First-principles data

CaK6TeSe3 (space group #186), element: K; r2SCAN+rVV10, harmonic; min. optical phonon freq. at Γ (DFT-r2SCAN, neg. if imag.) 44 cm-1; frequency of the top phonon branch at Γ at the r2SCAN level, ignoring LO-TO splitting 248 cm-1; minimum r2SCAN phonon frequency at cell-doubling zone-boundary points (negative if imaginary) 25 cm-1; frequency of the most unstable phonon mode from r2SCAN (negative, or 0 if all modes are stable) 0 cm-1; highest phonon frequency calculated with r2SCAN 258 cm-1; first moment of the normalized r2SCAN phonon density of states 108 cm-1
BeLiCsCl4 (space group #82), start: r²SCAN; G0W0@r2SCAN; smallest direct energy gap from single-shot GW with r²SCAN orbitals and eigenvalues 9.12 eV; energy of the minimum direct gap above E_g in r²SCAN-based G₀W₀ 0.00 eV
RaGaGe3H (space group R3m); r²SCAN; enthalpy of formation -0.27 eV per atom
SbB5As4O20 (space group #5); r2SCAN+rVV10; atomic volume 11.5 A^3/atom
ScZnGa (space group P63mc); r2SCAN+rVV10; total magnetic moment per atom 0.00 μB/atom
Pt2Re2B (space group #194); r²SCAN; total magnetic moment per atom 0.00 μB/atom
InGeSbO6 (space group #149), temperature: 300, carriers: electrons, doping: 19; AMSET in r2SCAN with spin-orbit coupling; AMSET electron drift mobility at T = 300 K 195 cm²/Vs; AMSET-predicted Seebeck coefficient α at 300 K for 10¹⁹ cm⁻³ electron doping -112 μV K⁻¹; maximum n-type power factor at 300 K (AMSET) 3.3 μW/(cm K²)
CuLi4Cl3 (space group #221); HSE; calculated minimum direct band gap 3.26 eV